Ca2K3NbO6 (C2/m) | r²SCAN shifted to the HSE06 gap | refractive index at 589 nm (perpendicular to the ab plane) 1.86 | refractive index at 589 nm (along b) 1.90 | refractive index at 589 nm (along a) 1.90
AcAlBeO4 (I-4) | r²SCAN shifted to the HSE06 gap | refractive index at 589 nm (across c) 1.78 | refractive index at 589 nm (along c) 1.77
HfLiO3Rb (Cmcm) | r²SCAN shifted to the HSE06 gap | refractive index at 589 nm (along a) 1.89 | refractive index at 589 nm (along b) 1.78 | refractive index at 589 nm (along c) 1.83
CrO6PaZr (P-31c) | r²SCAN+U shifted to the HSE06 gap | refractive index at 589 nm (across c) 2.31 | refractive index at 589 nm (along c) 2.10
Cs3KCd2Pb2 (Pm) | r²SCAN shifted to the HSE06 gap | refractive index at 589 nm (at 3° from a) 3.03 | refractive index at 589 nm (nearly perpendicular to the ab plane) 3.68 | refractive index at 589 nm (along b) 3.98
AgBr3Zn (C2/m) | r²SCAN+rVV10 shifted to the HSE06 gap | refractive index at 589 nm (at 5° from a) 1.97 | refractive index at 589 nm (along b) 2.03 | refractive index at 589 nm (nearly perpendicular to the ab plane) 2.05
BBiS4Sr (P2_1/m) | r²SCAN shifted to the HSE06 gap + SOC | refractive index at 589 nm (perpendicular to the ab plane) 3.18 | refractive index at 589 nm (along a) 3.42 | refractive index at 589 nm (along b) 3.48
O5Pb2Pu (C2/m) | r²SCAN shifted to the HSE06 gap | refractive index at 589 nm (at 27° from c) 2.28 | refractive index at 589 nm (along b) 2.39 | refractive index at 589 nm (at 54° from a) 2.52
Li2MgSnBr6 (R3) | r²SCAN+rVV10 shifted to the HSE06 gap | refractive index at 589 nm (across c) 2.13 | refractive index at 589 nm (along c) 2.12
CdTi(SO4)3 (R3c) | r²SCAN shifted to the HSE06 gap | refractive index at 589 nm (across c) 1.79 | refractive index at 589 nm (along c) 1.81
Na3AgHf2Se6 (C2/m) | r²SCAN shifted to the HSE06 gap | refractive index at 589 nm (perpendicular to the ab plane) 2.69 | refractive index at 589 nm (along b) 3.13 | refractive index at 589 nm (along a) 3.18
Ca2MnAl2Si4BO16 (P-1) | r²SCAN+U shifted to the HSE06 gap | refractive index at 589 nm (nearly perpendicular to the ab plane) 1.66 | refractive index at 589 nm (at 20° from a) 1.71 | refractive index at 589 nm (at 28° from b) 1.75